Computed values

Compound & Space group & Method & Remark & Result \\
\hline
MgNbN2 & P63/mmc & r2SCAN & - & largest atomic moment 0.30 μB; magnetisation 0.00 T; size of the spin polarisation at Fermi level 0.00 %; lead of parallel spins over the best other order -4.7 meV per magnetic atom \\
WSi$_{2}$O$_{6}$ & I$\bar{4}$2m & r2SCAN+U & - & largest atomic moment 0.82 μB; magnetisation 0.00 T; lead of parallel spins over the best other order -10 meV per magnetic atom \\
Nb$_{2}$Fe$_{4}$ZnSn & R$\bar{3}$m & r2SCAN & - & largest atomic moment 2.46 μB; magnetisation 0.00 T; size of the spin polarisation at Fermi level 0.00 %; lead of parallel spins over the best other order -159 meV per magnetic atom \\
IrV(BO$_{3}$)$_{2}$ & R$\bar{3}$ & r2SCAN+U & - & largest atomic moment 1.59 μB; magnetisation 0.00 T; lead of parallel spins over the best other order -2 meV per magnetic atom \\
Hf$_{5}$MoAl$_{2}$ & R$\bar{3}$m & r2SCAN & - & largest atomic moment 0.72 μB; magnetisation 0.00 T; size of the spin polarisation at Fermi level 0.00 %; lead of parallel spins over the best other order -25 meV per magnetic atom \\
Pb$_{2}$TiVO$_{6}$ & Pmm2 & r2SCAN+U & - & largest atomic moment 0.71 μB; magnetisation 0.00 T; lead of parallel spins over the best other order -14 meV per magnetic atom \\
Cu2TiTa3O11 & Cc & r2SCAN+U & the magnetic order is undecided & largest atomic moment 0.62 μB; magnetisation 0.06 T; lead of parallel spins over the best other order 0.0 meV per magnetic atom \\
Co$_{2}$PtAl$_{3}$ & P$\bar{3}$m1 & r2SCAN & the magnetic order is undecided & largest atomic moment 1.15 μB; magnetisation 0.00 T; size of the spin polarisation at Fermi level 0.00 %; lead of parallel spins over the best other order -2 meV per magnetic atom \\